Simulation summary

Calculations on tetragonal CuAg₂In in I4/mmm, No. 139 with TM yield an average DOS within approximately ±0.2 eV of the Fermi level of 0.297 states/eV per atom and a mean Fermi speed of 11.87 10⁵ m/s. With r2SCAN, we obtain for monoclinic SnSiGe₄N₈ in Pm, No. 6 an average distance from Si to its 4 nearest neighbors of 1.787 angstrom and an average distance from Ge to its 4 nearest neighbors of 1.845 angstrom.